Computed values

rutile CoF2 by r2SCAN+U => E_f -2.4 eV per atom [experiment: formation enthalpy -692 kJ/mol (single crystal, 298 K)]
Er0.25Gd0.75VO4 (space group I4_1/amd), substitutionally disordered alloy by r2SCAN => mixing enthalpy 1.4 meV atom⁻¹, Ω (regular solution model) 0.045 eV per shared site, net spin magnetic moment excluding Er 4f moments 0.00 μB/atom, mass density 5.61 g/cm3, relative volume deviation from Vegard's law 0.0 %
antiperovskite Mn3SnN (space group Pm-3m), neutral N vacancy, N-rich by r2SCAN => formation enthalpy 2.0 eV
TiBr2 (space group P-3m1), (10-11) surface, ending in Br over Ti, from the bulk band edges by r2SCAN+U+rVV10 => VBM depth below vacuum 5.8 eV
(0001) Pr3TiSb5 surface (space group P6_3/mcm), terminated by a half layer of TiSb2, with Pr3Sb3 beneath by r2SCAN+rVV10 => WF 3.9 eV
Y2ZnO4 (space group C2/m), Y on Zn's site by DD-RSH-CAM => (1+/1-) level relative to the valence band maximum 4.48 eV, (1+/1-) level's depth below the conduction band minimum 1.55 eV, (1-/3-) level relative to the valence band maximum 4.93 eV, (1-/3-) level's depth below the conduction band minimum 1.10 eV
(1 0 -1) Ca2ScWO6 surface (space group P2_1/c), O-terminated, with O and O beneath by r2SCAN+U => E_surf 1.3 J m⁻²
(0 0 1) LaAsTe surface (space group Pnma), LaTe-terminated, with As beneath, from the bulk band edges by r2SCAN+rVV10 => VBM depth below vacuum 4.1 eV